Computed values

When Cd₂Se₂Te₃Zn₃ (R3m, rhombohedral) is calculated with Stillinger-Weber (force field), the softest optical mode frequency at q = 0 (negative if unstable) is 36.51 1/cm.
When CGe₂Si₃ (I4̄m2, tetragonal) (-3.6% uniaxial strain along [110]) is calculated with optPBE-vdW, the N(E) within ~0.2 eV of E_F is 0.069 states/eV per atom, the total energy per atom referenced to zero strain is 9.463 meV atom⁻¹ and the σ (uniaxial, tension positive) is -4.554 GPa.
We ran DFT-r2SCAN on BaSrRu4P4 (Cmmm) and found that its N(E) within ~0.4 eV of E_F is 0.334 states/eV per atom, its highest Gamma-point phonon wavenumber of the calculated cell is 405.2 1/cm and its mixing energy relative to BaRu₂P₂ and SrRu₂P₂ in the I4/mmm structure is 10.77 meV atom⁻¹.
We ran PET-OMat-S (machine-learned potential) on Mo2NiRh (Pmm2) and found that its G_Hill is 96.79 GPa, its Young's modulus E in the Hill approximation is 256.3 GPa, its Hill-averaged Poisson ratio is 0.324, its longitudinal wave speed c_L in a polycrystal is 5.950 km/s, its speed of sound (shear waves, polycrystal) is 3.036 km/s and its Debye temperature Θ_D from the average sound velocity is 420.4 K.
When Ti2FeIr2CuGa2 (P-4m2) is calculated with DFT-PBEsol, the bulk modulus is 217 GPa.
When Nb2Ru (P-3m1) (on the lattice of Hf2Ru) is calculated with r²SCAN-L, the N(E) within ~0.2 eV of E_F is 0.520 states/eV per atom.
We ran DFT-PBEsol on Ga₂PtRu (P4/mmm, tetragonal) and found that its bulk modulus is 215 GPa.
When LaSc3S4 (Pm-3m) (+1.5% biaxial strain in the (001) plane, other dimensions held) is calculated with DFT-r2SCAN (remark: without LO-TO splitting), the top zone-centre optical mode is 376 1/cm.
When ordered Zn₀.₅Cd₀.₅O (P4/mmm, tetragonal) (+1.2% uniaxial strain along [001]) is calculated with DFT-HSE06 (remark: doubtful), the computed band gap E_g is 0.94 eV.
When Mg4ZnO5 (Immm) is calculated with AK13 (remark: doubtful), the directionally averaged hole effective mass (harmonic mean) is 2.192 m₀.
We ran SCAN on Heusler Pd₂SnTi and found that its computed band gap E_g is 0.00 eV.
We ran DFT-PBEsol on La₃O₂S (P3̄m1, trigonal) (on the lattice of La3N2S) and found that its intrinsic resistivity at 300 K is 29.9 micro-ohm cm.